Calculated properties

compound & space group & system & method & remark & A_iso(²⁹Si) [MHz] & b(²⁹Si) (A∥ = a + 2b) [MHz] \\
\hline
diamond cubic Si & Fd-3m & B on Si's site next to interstitial C, charge 0, spin 1/2, about C2v symmetry, nucleus: Si with 4 Si at 2.35 to 2.36 Å, 5.41 Å from the atom with the most spin, mean of 4 alike & r2SCAN on HSE06 geometries & the isotropic part lacks core polarization & -12.2 & -1.03 \\
beta-Si3N4 & P63/m, No. 176 & O(N)-C(Si) complex, charge 0, spin 1/2, on the N site with 3 Si at a mean 1.73 Å, about Cs symmetry, nucleus: Si with 4 N at 1.73 to 1.78 Å, 2.9 Å from the atom with the most spin, mean of 2 alike & PBEsol on HSE06 geometries & the isotropic part lacks core polarization & -56.2 & -3.46 \\
4H-SiC & P63mc, No. 186 & V(C)-Al(Si) complex, 4H polytype, charge 0, spin 1/2, on the hexagonal site of C and the quasi-cubic site of Si, about Cs symmetry, nucleus: Si with 4 C at 1.88 to 1.89 Å, 6.27 Å from the atom with the most spin, mean of 2 alike & r2SCAN on HSE06 geometries & the isotropic part lacks core polarization & -16.8 & -1.24 \\
low quartz (SiO2) & - & H(i)-H(i) complex, charge -1, spin 1/2, about C2 symmetry, nucleus: Si with 2 H at 1.63 Å and 4 O at 1.68 to 1.73 Å, 1.63 Å from the atom with the most spin & r2SCAN on HSE06 geometries & this charge is never the stable one; the isotropic part lacks core polarization & 56.3 & -12.2 \\